bare (11$\bar{2}$0) face of 4H-SiC, etch step CF3I(g) → CF2 (near the surface, with no covalent bond to it) + F (on 1 Si) + I (on 1 C and 1 Si) (CF3I breaking its C-I bond), in-plane supercell area: 1.07 nm2; r²SCAN+rVV10; Bader charge of the reacting Si atom in the activated complex 2.77 e; Bader charge of the reacting I atom in the activated complex 0.12 e
α-cristobalite SiO2(101) with 4.9 NH2 per nm², etch step (*O)3Si(NH2) + H2O(g) → (*O)2Si(NH2)(OH) + *OH (H2O breaking the Si-O back bond), 1.63 nm² cell; r²SCAN+rVV10 (remark: the surface is metastable, as it has a lower form; charges from the smooth valence density); Bader charge Q$_B$ (reacting Si, TS) 3.22 e; Bader charge Q$_B$ (reacting H, TS) 0.64 e